Simulation summary

formula  symmetry  system  theory  remark  result
B2 RuSi  -  Ti atom occupying a Si lattice site, on 1 of 16 sublattice sites  HSE  -  density of states within about 0.4 eV of the Fermi level 0.110 states/eV per atom
(010)-oriented CdSn<sub>5</sub>Se<sub>6</sub> surface  C2/m, No. 12  12.5 Å thick film  HISS  -  electron affinity 3.72 eV
YSc<sub>4</sub>Hf  Amm2, No. 38  -  r2SCAN+SOC  -  density of states within about 0.4 eV of the Fermi level 1.445 states/eV per atom
RhNi<sub>2</sub>Zn<sub>3</sub>  P4/mmm, No. 123  -  GGA-PBEsol  -  formation energy -0.31 eV per atom
HfZr<sub>2</sub>TiN<sub>4</sub>  P4mm, No. 99  Mo atom occupying a Zr lattice site (site 1 of 2), on 1 of 8 sublattice sites  r²SCAN  -  lattice constant a 3.172 Å; lattice constant c 8.954 Å; mean distance from the doped site to its 6 nearest neighbours 2.259 Å; change in volume per atom -1.154 %
(010)-oriented Au<sub>4</sub>Al surface  Cmmm, No. 65  14.6 Å thick film  PET-OMAD-S (machine-learned potential)  -  surface energy 1.04 J/m²
NaMgAsO<sub>4</sub>  I-4, No. 82  Si atom occupying an As lattice site, on 1 of 5 sublattice sites  HSE  -  calculated widest gap near the Fermi level 4.235 eV; calculated gap between filled and empty levels 0.835 eV; net spin moment of the cell 1 μB; largest spin moment on one atom 0.224 μB
(100)-oriented MgGaAs surface  C2, No. 5  7.4 Å thick film  MACE-MPA-0 (machine-learned potential)  doubtful  surface energy 0.41 J/m²